Calculated properties

OFR2 run on C2GeSi9 (P3m1) finished: density of states within about 0.4 eV of the Fermi level = 0.105 states/eV per atom
r²SCAN run on TiNb₃CN₂ (Immm, #71) finished: energy of formation = -1.08 eV per atom
GGA-PBEsol run on SnGe₂SiSe₈ (P4̄, #81) finished: lattice constant a = 5.821 Å, lattice constant c = 9.733 Å, density = 4.651 g/cm³, mean distance to the nearest neighbour = 2.349 Å
r2SCAN+SOC run on ZnPt₂Sc (I4/mmm, #139) finished: energy of formation = -1.02 eV per atom
GGA-PBEsol run on Nb₃Ta₃As₃Sb₂P (C2, #5), -0.75% biaxial strain in the (001) plane finished: calculated band gap = 0.00 eV
GGA-PBEsol run on BaSi6N8O (Imm2), -1.2% biaxial strain in the (001) plane finished: static permittivity = 13.2
TM run on AgRbCsCl₇ (I4̄m2, #119) finished: energy of formation = -1.07 eV per atom
GGA-PBEsol run on MgBa₂S₂Br₂ (I4/mmm, #139), +2% biaxial strain in the (100) plane finished: lowest optical phonon at the zone centre (negative if imaginary) = 41.76 cm⁻¹, mean electronic relative permittivity = 4.383, long-wavelength refractive index (mean over directions) = 2.094
r2SCAN+rVV10 run on MnMg₂I₆ (C2/m, #12), on the lattice of Mg2CaI6 (remark: without LO-TO splitting) finished: top optical phonon = 236 cm⁻¹
GGA-PBEsol run on Sn₂PbCaTe₄ (P2/m, #10) finished: lowest optical phonon at the zone centre (negative if imaginary) = 30.08 cm⁻¹, mean lattice thermal conductivity at 300 K = 1.973 W/(m K), mean lattice thermal conductivity at 300 K with a single isotope of each element = 1.987 W/(m K)
PET-MAD-S 1.6 (machine-learned potential) run on Ir₂WSi₂ (P3̄m1, #164) (remark: doubtful: it relaxed to a cell whose proportions differ from the given one's by over 8%) finished: energy of formation = -0.22 eV per atom
r²SCAN run on Al₆Zn₂Co (P6̄2m, #189) finished: energy of formation = -0.10 eV per atom